Formula & Space group & Case & Functional & Remark & Magnetic moment per atom [μB/atom] \\
\hline
GdRhP & I41md & - & hybrid DFT (HSE06) & - & 2.36 \\
VTi2S2Se4 & No. 156 & on the lattice of TaTi2S2Se4 & r2SCAN+D3(BJ) & - & 0.12 \\
Ru4FeGa5 & No. 123 & - & DFT (PBEsol) & doubtful & 0.13 \\
NbFe2Si & No. 225 & - & DFT (r2SCAN) & - & 0.25 \\
Mg2NiGaO6 & No. 146 & -1% biaxial strain in the (0001) plane & DFT (r2SCAN) & - & 0.10 \\
Ba2PVN4 & No. 99 & - & SCAN & - & 0.13 \\
Mn3Fe2Co2 & No. 69 & - & DFT (r2SCAN) & - & 2.88 \\
Cr4TlGa & No. 129 & - & DFT-LDA & - & 0.00 \\
Fe4SiGe3 & No. 8 & spins ferromagnetic & WC & - & 0.65 \\
FeBi2F8 & No. 12 & +1.5% biaxial strain in the (001) plane & hybrid DFT (HSE06) & - & 0.36 \\
CoNi12Au3 & No. 123 & - & r2SCAN+rVV10 & - & 0.64 \\
CoCu & No. 221 & - & MS-B86bl & - & 0.86 \\
HfNbMoS6 & No. 146 & - & DFT (PBEsol) & not the ground state & 0.18 \\
Au4MnSe4 & No. 121 & on the lattice of Au4MnTe4 & hybrid DFT (HSE06) & - & 0.37 \\
LaCeCu2Sn2 & No. 187 & - & DFT (PBEsol) & - & 0.11 \\
BaMoCl6 & No. 148 & - & PBEsol+SOC & - & 0.25 \\
Lu2NiO4 & No. 69 & - & PBEsol+U & - & 0.00 \\
TmMg3 & No. 221 & - & DFT (r2SCAN) & - & 0.37 \\
CoTaMo4 & No. 65 & - & rMS-RPBEl & - & 0.35 \\
V2Pd3Pt3 & No. 47 & - & DFT (PBEsol) & - & 0.00 \\
CoMn2VO6 & P1 & on the lattice of CoMn2NbO6 & hybrid DFT (HSE06) & doubtful & 0.20 \\
MnCo2InN & No. 123 & - & DFT (r2SCAN) & - & 1.05 \\
GdZnGa & No. 194 & - & PBEsol+SOC & - & 2.40 \\
VCrPt6 & P4/mmm & +1.5% biaxial strain in the (001) plane & DFT (PBEsol) & - & 0.49 \\
K3MoSe4 & I-43m & - & DFT (r2SCAN) & - & 0.12 \\
MoPt3 & No. 221 & +1.5% biaxial strain in the (001) plane, other dimensions held & hybrid DFT (HSE06) & - & 0.56 \\
ZrCo5NiGe6 & Cmm2 & - & DFT (PBEsol) & - & 0.02 \\
AgMnTe2 & No. 160 & - & BLYP & not the ground state & 0.99 \\
FePdSb & No. 129 & spins up-down-up-down & DFT (PBEsol) & - & 0.00 \\
double perovskite Ba2CuOsO6 & - & -4.5% biaxial strain in the (001) plane & OFR2 & - & 0.15 \\
Cr3Hf2Ta3C8 & P2/m & +1.5% uniaxial strain along [001] & DFT (r2SCAN) & - & 0.43 \\
Pt5Ni3 & No. 65 & spins alternating (100) planes & MS-B86bl & - & 0.00 \\